Calculated properties

With SevenNet-0 (machine-learned potential), we obtain for InLaSb (I4_1md, no. 109) (remark: doubtful: it relaxed to a cell whose proportions differ from the given one's by over 8%; without LO-TO splitting) a highest phonon wavenumber at q = 0 (without LO–TO splitting) of 107 1/cm.